DFT results

Task: estimate the harmonic transition-state theory on optB88-vdW//rev-vdW-DF2 result for the reaction Hf(Cp)* + H* → Hf* + CpH* on Hf/N-terminated HfN(100) (remark: the same calculation in rev-vdW-DF2 missed its lab check on barriers; only an estimate, as no saddle converged).
Answer: 300 °C reverse rate constant per site at unit coverages, log10(k/s⁻¹) 9.2

Task: estimate the harmonic transition-state theory on r2SCAN+rVV10//rev-vdW-DF2 result for HCOOH(ads) → HCOO(ads) + H(ads) on Ru(0001) at a CH2CHCH2 precoverage of 2.9 nm⁻² (cell cross-section 1.02 nm^2) (remark: the same calculation in rev-vdW-DF2 missed its lab check on clean surfaces' barriers).
Answer: 300 °C reverse rate constant per site at unit coverages, log10(k/s⁻¹) 0.2

Task: estimate the harmonic transition-state theory on r2SCAN+rVV10//rev-vdW-DF2 result for decomposition of Si3H8* to SiH3SiH2* + SiH3* on t-MoSi2(112) with Si termination and a precoverage of 14.5 F/nm² (cell cross-section 1.24 nm^2) (remark: the same calculation in rev-vdW-DF2 missed its lab check on clean surfaces' barriers; the surface itself rearranges; the layer rearranges into a higher form than its reference, and a lower one may exist; an adsorbed state may be short-lived; the layer has a lower arrangement that the search missed; counts from the reactant's rearranged layer; may include a further rebuilding of the surface; no saddle, and the path may rise further).
Answer: 300 °C reverse rate constant per site at unit coverages, log10(k/s⁻¹) -3.8

Task: estimate the harmonic transition-state theory on optB88-vdW//rev-vdW-DF2 result for O3(ads) → O2(ads) + O(ads) on MeCp-covered Rh(211) (1.7 MeCp/nm²) (cell cross-section 1.78 nm^2) (remark: the same calculation in rev-vdW-DF2 missed its lab check on clean surfaces' barriers; the layer rearranges into a lower form than its reference; it may split as it lands; the layer has a lower arrangement that the search missed; no saddle was found on the path).
Answer: 300 °C reverse rate constant per site at unit coverages, log10(k/s⁻¹) -10.1

Q: What does harmonic transition-state theory on RPBE//rev-vdW-DF2 give for the reaction SiH2Cl2* → SiH2Cl* + Cl* on Si-terminated PtSi(011) (axes b < a < c) precovered with 3.8 CH2CHCH2 per nm² (cell cross-section 1.58 nm^2) (remark: the barrier may be too high, as the path starts above the reactants' lowest state; the layer rearranges into a higher form than its reference, and a lower one may exist)?
A: The 300 °C reverse rate constant per site at unit coverages, log10(k/s⁻¹) is -2.9 and the log10 of the reactive sticking coefficient at 300 °C, neglecting site blocking by the layer is -19.9.

Q: What does harmonic transition-state theory on r2SCAN+rVV10//rev-vdW-DF2 give for CNH2* → NH2* + C* on an Si-terminated (210) surface of HfSi, with the axis convention b < c < a (remark: the same calculation in rev-vdW-DF2 missed its lab check on barriers; the surface itself rearranges)?
A: The 300 °C reverse rate constant per site at unit coverages, log10(k/s⁻¹) is 1.5.

Q: What does harmonic transition-state theory on RPBE//rev-vdW-DF2 give for SiH2I2* scission to SiH2I* + I* on Si-terminated CoSi2 (111) precovered by 3.4 C5H4Et (EtCp) nm⁻² (cell cross-section 1.49 nm^2) (remark: the layer rearranges into a higher form than its reference, and a lower one may exist; the layer has a lower arrangement that the search missed; a lower path may have been missed; no saddle, and the path may rise further)?
A: The 300 °C reverse rate constant per site at unit coverages, log10(k/s⁻¹) is -11.0.

Q: What does harmonic transition-state theory on RPBE//rev-vdW-DF2 give for the reaction Cu(Cp)* → Cu(cyclo[CCHCHCHCH])* + H* on Cu(111) (remark: an adsorbate's ring lies on the surface, and has nearly left its metal)?
A: The 300 °C reverse rate constant per site at unit coverages, log10(k/s⁻¹) is 7.7.

Q: What does harmonic transition-state theory on rev-vdW-DF2 give for the reaction MoCp2* → Mo(cyclo[CCHCHCHCH])(Cp)* + H* on Mo(111) (remark: this method missed its lab check on barriers; an adsorbate's ring lies on the surface, and has nearly left its metal)?
A: The 300 °C reverse rate constant per site at unit coverages, log10(k/s⁻¹) is 4.2.

Task: estimate the harmonic transition-state theory on RPBE//rev-vdW-DF2 result for Pt–ring bond cleavage in adsorbed Pt(cyclo[CCHCHCHCH]) on Pt(111), giving Pt* and cyclo[CCHCHCHCH]* (remark: the saddle has no imaginary mode on a rigid slab).
Answer: 300 °C reverse rate constant per site at unit coverages, log10(k/s⁻¹) 11.5

Task: estimate the harmonic transition-state theory on rev-vdW-DF2 result for the reaction Al(CH3)3* → Al(CH3)2* + CH3* on Al/Co-terminated CoAl(110) precovered with 6.6 CO per nm² (0.91 nm² cell) (remark: this method missed its lab check on clean surfaces' barriers; the layer rearranges into a higher form than its reference, and a lower one may exist; no saddle, as the path falls straight to the products; DFT didn't follow the whole path).
Answer: 300 °C reverse rate constant per site at unit coverages, log10(k/s⁻¹) 2.1 and log10 of the reactive sticking coefficient at 300 °C, neglecting site blocking by the layer -2.0

Task: estimate the harmonic transition-state theory on r2SCAN+rVV10//rev-vdW-DF2 result for the SiH4* + I* → SiH3* + HI* step on Si-terminated Mo3Si(110) bearing an I precoverage of 5.9 atoms per nm² (cell cross-section 1.35 nm^2) (remark: the same calculation in rev-vdW-DF2 missed its lab check on clean surfaces' barriers; an adsorbed state may be short-lived).
Answer: 300 °C reverse rate constant per site at unit coverages, log10(k/s⁻¹) 4.5